{"formula": "alpha-MnMoO4-type VCrO4", "xc": "r2SCAN+U", "elastic constant (C44) [GPa]": 49.1, "elastic constant (C55) [GPa]": 44.6, "elastic constant (C66) [GPa]": 97.4, "elastic constant (C15) [GPa]": -9.9, "elastic constant (C25) [GPa]": -7.9, "elastic constant (C35) [GPa]": -9.7}